{"compound": "1T-TiSe2", "method": "r²SCAN", "majority-minus-minority spin polarisation of the current [%]": 0.00, "lowest Drude plasma frequency in any crystal direction [eV]": 0.89, "ħω_p (largest principal component) [eV]": 2.31, "ρλ figure of merit [10⁻¹⁶ Ω m²]": 55.6, "product of bulk resistivity and mean free path along the most favourable axis [10⁻¹⁶ Ω m²]": 41.7, "worst-axis ρλ product [10⁻¹⁶ Ω m²]": 166.5}
{"compound": "NaCl-type SnSe(110) slab", "method": "r2SCAN+rVV10", "γ_surf [J/m²]": 0.36}
{"compound": "V3(O2)F13", "space_group": "P-1", "method": "r2SCAN+U+rVV10", "magnetic moment per atom [Bohr magnetons per atom]": 0.00}
{"compound": "TlPb2InSe4", "space_group": "C2/m", "system": "(100) surface", "method": "r²SCAN", "γ_surf [J/m²]": 0.21}
{"compound": "triclinic Na2Pt3Sb2O12", "space_group": "No. 2", "method": "r2SCAN+rVV10", "ρ_calc [g/cm3]": 7.54, "energy above the convex hull of competing phases [meV atom⁻¹]": 64, "cohesion energy [eV per atom]": 4.40}
{"compound": "trigonal Mg2Ir3Sb", "space_group": "No. 164", "method": "r²SCAN", "magnetic moment per atom [Bohr magnetons per atom]": 0.00}
{"compound": "orthorhombic MgAl2GeN4(100) slab", "space_group": "No. 31", "method": "r²SCAN", "γ_surf [J/m²]": 2.20}
{"compound": "triclinic Ga3Rh5O12", "space_group": "No. 1", "method": "r²SCAN", "E_form [eV per atom]": -1.29}
{"compound": "triclinic Gd2Si2O7(01-1) slab", "space_group": "No. 2", "method": "r²SCAN", "γ_surf [J/m²]": 1.16}
{"compound": "trigonal Al7Sb9", "space_group": "No. 156", "system": "spin-unpolarized", "method": "r2SCAN+rVV10", "E_form [eV per atom]": -0.17}
{"compound": "hexagonal Nd2Zn6Ge3", "space_group": "No. 189", "method": "r²SCAN", "shear elastic modulus [GPa]": 58, "modulus of elasticity [GPa]": 142}
{"compound": "cubic BaSr7Ga4Nb4O24", "space_group": "No. 215", "method": "PBE0", "magnetic moment per atom [Bohr magnetons per atom]": 0.00}